r2SCAN predicts that H4Pb2CuO4I2 [#99] has an atomic volume of 17.6 A^3/atom.
r2SCAN gives CaInZnSi2 [#119] an atomic volume of 20.9 A^3/atom.